Simulation summary

| compound | system | theory | remark | one-third of the trace of the ¹⁷O hyperfine tensor [MHz] | ¹⁷O hyperfine coupling Axx (smallest-magnitude principal value) [MHz] | ¹⁷O HFC tensor principal value of intermediate magnitude [MHz] | ¹⁷O HFC tensor principal value of greatest magnitude [MHz] |
|---|---|---|---|---|---|---|---|
| a-InGaZnO4 (cooling rate 3 K/ps) | O atom (neighbours Ga at 1.81 Å (which has 4 O), Zn at 1.95 Å (4 O), In at 2.19 Å (6 O); H at 2.20 Å; 2.2 Å from the defect) at interstitial H (charge 0; as H on metal; nearest metals Zn at 1.7 Å, Ga at 2.1 Å, Zn at 2.8 Å, Ga at 3.2 Å and In at 3.4 Å) | LAK on r2SCAN geometries | a learned potential made the glass; this form is never the stable one in HSE06 | -39.1 | -21.5 | -21.7 | -74.2 |